A Cl atom (bonded to Hf of the surface) of intact adsorbed SOCl2 on hydroxyl-covered monoclinic HfO2(-111) with OH densities of 2.3 nm⁻² (terminal) and 2.3 nm⁻² (bridging) (coverage 0.76 × 10¹⁴ cm⁻²) was studied in HSE06 ΔSCF on r2SCAN+rVV10 geometries (remark: not checked against measurements; partly dissociated, with a bond stretched by over 18%; at best metastable, as a reacted form is lower), where its Cl 2p3/2 XPS chemical shift referenced to the Cl atom bonded to S in the free SOCl2 molecule equals -3.31 eV.